## MgZnSSe in P63mc, (10-10) surface, 6.9 Å film
HLE16 results
ionisation energy: 7.27 eV

## Ag2In in Pnma, orthorhombic
MS1 results
density of states N(E) averaged over approximately E_F ± 0.4 eV: 0.274 states/eV per atom

## SnSi5CGe5 in Cm, monoclinic
HSE06 hybrid DFT results
density of states N(E) averaged over approximately E_F ± 0.4 eV: 0.061 states/eV per atom

## LaNi3Cu2 in P6/mmm, hexagonal, cobalt on the copper site, 1 in 12
DFT (PBEsol) results
substitutional energy: 0.45 eV

## BaPdTe, (110) film, about 11 Å thick (on the ordered crystal's own axes), with Sr for the outermost Ba
HSE06 hybrid DFT results
calculated band-gap energy: 1.13 eV

## Mo2VSe2Te4 in P3m1, trigonal, neutral vacancy on the selenium sublattice (site 2 of 2), 36-atom cell, from the pure elements
PET-OMat-S (machine-learned potential) results
remark: doubtful: it includes the strain energy of another functional's geometry
E_f: 1.61 eV

## ordered ScTa0.5Nb0.5Ge in P-4m2, tetragonal, (001) slab, 14.7 Å film
r2SCAN+SOC results
E_vac − E_F: 2.58 eV

## SrAgCrTe3 in P21/m, monoclinic, (001) slab, 9.4 Å film
r2SCAN meta-GGA results
mean nearest-neighbor separation: 2.873 Å
separation of the film's two opposite outermost atomic planes: 7.213 Å
closest atom–atom distance: 2.753 Å